{"compound": "EuPtGe₃", "space_group": "I4mm", "method": "HSE06", "theoretical energy band gap [eV]": 0.00}
{"compound": "WGeAs", "space_group": "C2/m", "method": "BEEF-vdW", "theoretical energy band gap [eV]": 0.00}